Simulation summary

amorphous InGaZnO4 (cooled at 270 K/ps), O atom (bonded to 2 In and 2 Zn at 1.98 to 2.26 Å), defect-free, quenched sample 2 by LAK on r2SCAN geometries (remark: such values missed their lab check; a learned potential made the glass) -> quadrupole coupling C_Q of ¹⁷O 3.22 MHz